{"formula": "the aqueous cleavage of the Ge-O bond of Ge(OGeH3)2(OH)-OGeH3 (a cluster model of GeO2) by F⁻", "case": "3 further explicit waters, etchant at 1 mol/L, associative path", "xc": "ωB97M-V/SMD//B3LYP-D4", "remark": "this method missed its lab check", "electronic energy of the third transition state relative to the separated reactants (Ge-O breaks) [kJ/mol]": -4.5, "electronic energy of the product complex relative to the separated reactants [kJ/mol]": -59.4}
{"formula": "aqueous Si-O bond cleavage of Si(OH)2F-OH by HF plus H3PO4", "case": "associative route in 1 M pre-associated etchant with 3 extra explicit solvent waters", "xc": "ωB97M-V/SMD//B3LYP-D4", "remark": "this method missed its lab check", "electronic energy of the third transition state relative to the separated reactants (Si-O breaks) [kJ/mol]": -50.0, "electronic energy of the product complex relative to the separated reactants [kJ/mol]": -62.6}
{"formula": "the aqueous cleavage of the Si-O bond of Si(OH)3-OH by H2PO4⁻", "case": "3 further explicit waters, etchant at 1 mol/L, associative path", "xc": "ωB97M-V/SMD//B3LYP-D4", "remark": "this method missed its lab check", "electronic energy of the third transition state relative to the separated reactants (Si-O breaks) [kJ/mol]": -14.2}
{"formula": "breaking of the tin-oxygen (Sn-O) bond of the SnO2 model cluster Sn(OH)3-OSn(OH)3 by ethanedioic acid in water", "case": "3 additional explicit waters, etchant concentration 1 mol/L, via initial coordination of the entering group to the metal", "xc": "ωB97M-V/SMD//B3LYP-D4", "remark": "this method missed its lab check; no saddle was found, so a constrained structure stands in for it; includes the metal's uptake of water; the metal may hold too few waters; forms with a further bridge, which can be much lower, were left out", "electronic energy of the third transition state relative to the separated reactants (Sn-O breaks) [kJ/mol]": -185.9}
{"formula": "the aqueous cleavage of the Si-O bond of Si(OH)3-OSn(OH)3 (a cluster model of a silicate of Sn) by water (helped by H3PO4)", "case": "3 further explicit waters, etchant at 1 mol/L, associative path", "xc": "ωB97M-V/SMD//B3LYP-D4", "remark": "this method missed its lab check; includes the metal's uptake of water; the metal may hold too few waters; forms with a further bridge, which can be much lower, were left out", "electronic energy of the third transition state relative to the separated reactants (H transfer) [kJ/mol]": -80.2}
{"formula": "the aqueous cleavage of the Si-N bond of Si(SiH3)3-NHSiH3 (a cluster model of silicon-rich nitride) by F⁻", "case": "3 further explicit waters, etchant at 1 mol/L, associative path", "xc": "ωB97M-V/SMD//B3LYP-D4", "remark": "this method missed its lab check; the vibrations don't confirm a saddle", "electronic energy of the third transition state relative to the separated reactants (Si-N breaks) [kJ/mol]": 8.4}